Calculated properties

Q: What does r²SCAN+U give for monoclinic Na2SrCo(PO4)2 (P2_1/c, monoclinic) (element: Na)?
A: The energy above hull (E_hull) of the Na-free host framework is 104 meV atom⁻¹.

Task: estimate the r²SCAN+U result for monoclinic NaMnP2O7 (C2, monoclinic) (element: Na).
Answer: energy above hull (E_hull) of the Na-free host framework 38 meV atom⁻¹